{"compound": "Ti2CN", "space_group": "C2/m", "system": "-1.5% uniaxial strain along [100]", "method": "CHGNet 0.3.0 (machine-learned potential)", "strain energy Es [meV atom⁻¹]": 1.494, "σ (uniaxial, tension positive) [GPa]": -3.163}
{"compound": "WNb3Si2C6", "space_group": "P3m1, #156", "system": "[11-20], [0001] shear strain component = +1.5%", "method": "MACE-MPA-0 (machine-learned potential)", "strain energy Es [meV atom⁻¹]": 0.171, "shearing stress [GPa]": 0.300}
{"compound": "AlInS2Se", "space_group": "Cmc2_1, #36", "system": "biaxially strained by +3% in the (010) plane", "method": "MACE-MPA-0+D3(BJ) (machine-learned potential)", "strain energy Es [meV atom⁻¹]": 15.17, "average of the two in-plane principal stresses (tension taken as positive) [GPa]": 3.419}
{"compound": "hexagonal cadmium telluride", "system": "[0001], [11-20] shear strain component = +3%", "method": "Stillinger-Weber (force field)", "strain energy Es [meV atom⁻¹]": 1.365, "shearing stress [GPa]": 0.424}
{"compound": "Fe3Mn", "space_group": "Pmma, #51", "system": "+1.5% uniaxial deformation along [100]", "method": "MEAM (force field)", "strain energy Es [meV atom⁻¹]": 1.688, "σ (uniaxial, tension positive) [GPa]": 3.038}
{"compound": "CuLuO2", "space_group": "R-3m, #166", "system": "-1.6% uniaxial deformation along [1-100]", "method": "MACE-MPA-0 (machine-learned potential)", "strain energy Es [meV atom⁻¹]": 1.823, "σ (uniaxial, tension positive) [GPa]": -2.456}
{"compound": "BaBi2Al2O7", "space_group": "R32", "system": "-2% uniaxial strain along [0001]", "method": "SevenNet-0 (machine-learned potential)", "strain energy Es [meV atom⁻¹]": 1.530, "σ (uniaxial, tension positive) [GPa]": -1.324}
{"compound": "Pt3SSe3Te2", "space_group": "Cm, #8", "system": "biaxially strained by -1% in the (001) plane", "method": "PET-OMat-S (machine-learned potential)", "remark": "doubtful: it relaxed to a cell whose proportions differ from the given one's by over 8%", "strain energy Es [meV atom⁻¹]": 1.962, "average of the two in-plane principal stresses (tension taken as positive) [GPa]": -1.328}